[PBEsol ΔSCF on r2SCAN+rVV10 geometries] bare monoclinic HfO2(001), Mo atom (bonded to 6 F, and to O of the surface) of intact adsorbed MoF6, coverage 0.95 per nm² (remark: not checked against measurements; the surface is metastable, as it has a lower form; partly dissociated, with a bond stretched by over 18%; at best metastable, as a reacted form is lower; a bond of the surface opens; less sure, as electrons probably drifted into a level that the hole pulls down; less sure for a transition metal in a compound): shift in Mo 3d5/2 core ionisation energy relative to molybdenum attached to 6 F in MoF6 gas = -3.36 eV
[r2SCAN ΔSCF on r2SCAN+rVV10 geometries] amorphous SiO2 with 4.1 F per nm², Mo atom (in C8H24MoN4; bonded to 4 N, and to 2 O of the surface) of reacted Mo(NMe2)4 (inserted into a surface Si-O bond), coverage 0.69 per nm² (remark: not checked against measurements; one small patch, and a learned potential made the glass; the surface is metastable, as it has a lower form; other products may be lower; less sure for a transition metal in a compound): core-level Mo 3d5/2 binding-energy shift (relative to Mo bonded to 4 N in gaseous Mo(NMe2)4) = 0.63 eV, initial-state part of the Mo 3d5/2 shift (relative to Mo bonded to 4 N in gaseous Mo(NMe2)4) = 1.37 eV, final-state (screening) part of the Mo 3d5/2 shift (relative to Mo bonded to 4 N in gaseous Mo(NMe2)4) = -0.74 eV
[PBEsol ΔSCF on r2SCAN+rVV10 geometries] bare rutile TiO2(110), Mo atom (in F4Mo; bonded to 4 F, and to 2 O of the surface) of reacted MoF6 (split into F4MoO (with O from the slab, on O and Ti) and 2 × F (on Ti)), coverage 0.87 per nm² (remark: not checked against measurements; other products may be lower; less sure, as electrons probably drifted into a level that the hole pulls down; less sure for a transition metal in a compound): shift in Mo 3d5/2 core ionisation energy relative to molybdenum attached to 6 F in MoF6 gas = -4.49 eV
[PBEsol ΔSCF on r2SCAN+rVV10 geometries] fluorinated wurtzite ZnO(10-10), with 11.9 F per nm², Mo atom (bonded to 2 O and 2 Cl, and to O and F of the surface) of intact adsorbed MoO2Cl2, coverage 0.75 per nm² (remark: not checked against measurements; the surface is metastable, as it has a lower form; partly dissociated, with a bond stretched by over 18%; at best metastable, as a reacted form is lower; a bond of the surface opens; less sure, as electrons probably drifted into a level that the hole pulls down; functionals disagree widely; less sure for a transition metal in a compound): ΔBE(Mo 3d5/2) vs. Mo bonded to 2 O and 2 Cl in MoO2Cl2(g) = -0.65 eV
[PBEsol ΔSCF on r2SCAN+rVV10 geometries] bare Cu(111) surface, Mo atom (bonded to 4 N) of intact adsorbed Mo(NtBu)2(NMe2)2, surface coverage 0.67 nm⁻² (remark: not checked against measurements; less sure for a transition metal in a compound): core-level Mo 3d5/2 binding-energy shift (relative to Mo bonded to 4 N in gaseous Mo(NtBu)2(NMe2)2, after adding the adsorbate-free surface's work function) = -0.31 eV
[RPBE ΔSCF on r2SCAN+rVV10 geometries] bare Pd(111) surface, Mo atom (bonded to 6 C, and to Pd of the surface) of intact adsorbed Mo(CO)6, surface coverage 0.95 nm⁻² (remark: not checked against measurements; at best metastable, as a reacted form is lower; less sure for a transition metal in a compound): Mo 3d5/2 core-level shift vs. Mo bonded to 6 C in gaseous molybdenum hexacarbonyl (adsorbate-free surface work function added) = -1.80 eV
[PBEsol ΔSCF on r2SCAN+rVV10 geometries] Mo(110), with half a layer of O in threefold hollows (2×1), Mo atom (bonded to O and 4 Cl, and to O of the surface) of intact adsorbed MoOCl4, coverage 0.89 per nm² (remark: not checked against measurements; partly dissociated, with a bond stretched by over 18%; at best metastable, as a reacted form is lower; about the mean of a spin-split line; less sure for a transition metal in a compound): EB(Mo 3d5/2) + φ(adsorbate-free surface) − EB(Mo 3d5/2 of gaseous MoOCl4, site bonded to O and 4 Cl) = -5.56 eV